Calculated properties

Formula  Space group  Theory  Cell volume per atom [Å³ per atom]
Y$_5$B  Cmcm  r²SCAN  28.5